formula, space group, functional, result
CaLa3In12, "P4/mmm, #123", DFT (r2SCAN), reflectance at 450 nm 71 %; reflectance at 550 nm 77 %; reflectance at 633 nm 77 %; reflectance at 650 nm 77 %
BaSr2CdO4, "Cmcm, #63", DFT (r2SCAN), computed smallest direct gap 2.71 eV
MgAgAuIn, "F-43m, #216", DFT (r2SCAN), N(E_F) 0.22 per eV per atom
Zr2TiNbO, "P4/mmm, #123", DFT (r2SCAN), saturation magnetic polarisation J_s 0.057 T; spin polarisation at the Fermi level 13 %
CsScTeSe, "R3m, #160", r2SCAN+rVV10, ⟨q_Bader⟩(Cs) 0.75 e; ⟨q_Bader⟩(Sc) 1.77 e; ⟨q_Bader⟩(Te) -1.19 e; ⟨q_Bader⟩(Se) -1.32 e
Rb2CuSbCl6, "Fm-3m, #225", r2SCAN+rVV10, mean atoms-in-molecules (AIM) basin volume for Rb 28.7 Å^3; mean atoms-in-molecules (AIM) basin volume for Cu 11.4 Å^3; mean atoms-in-molecules (AIM) basin volume for Sb 18.4 Å^3; mean atoms-in-molecules (AIM) basin volume for Cl 29.9 Å^3
cesium hexabromotungstate(V), "C2/c, #15", r2SCAN+U+rVV10 shifted to the HSE06 gap, computed E_onset − E_g 0.19 eV; absorption threshold for vertical transitions at α = 10 μm⁻¹ 1.75 eV; coefficient of direct absorption for 589 nm light 14 per μm; η_max of an ideal 0.5 μm thick solar cell (direct transitions only) 28.9 %
Cu2CdSiSe2S2, "Fmm2, #42", r2SCAN shifted to the HSE06 gap, computed E_onset − E_g 0.07 eV; absorption threshold for vertical transitions at α = 10 μm⁻¹ 3.09 eV; coefficient of direct absorption for 589 nm light 2.4 per μm; η_max of an ideal 0.5 μm thick solar cell (direct transitions only) 22.4 %
Er2FeSi2, C2/m, DFT (r2SCAN), mean atoms-in-molecules (AIM) basin volume for Er 16.4 Å^3; mean atoms-in-molecules (AIM) basin volume for Fe 15.8 Å^3; mean atoms-in-molecules (AIM) basin volume for Si 22.4 Å^3
LaFeRhGe2, I-4m2, DFT (r2SCAN), 5d-projected local density of states at the Fermi level per eV per lanthanum atom 0.34; 4f-projected local density of states at the Fermi level per eV per lanthanum atom 0.053; 3d-projected local density of states at the Fermi level per eV per iron atom 0.84; 4d-projected local density of states at the Fermi level per eV per rhodium atom 0.49; 4s-projected local density of states at the Fermi level per eV per germanium atom 0.019; 4p-projected local density of states at the Fermi level per eV per germanium atom 0.17
orthorhombic lanthanum rhodate, -, r2SCAN shifted to the HSE06 gap, computed E_onset − E_g 0.20 eV; absorption threshold for vertical transitions at α = 10 μm⁻¹ 2.61 eV; coefficient of direct absorption for 589 nm light 0.00 per μm; η_max of an ideal 0.5 μm thick solar cell (direct transitions only) 14.8 %
Cs4Au2HBr, "P2/m, #10", hybrid DFT (HSE06), computed bandgap 2.87 eV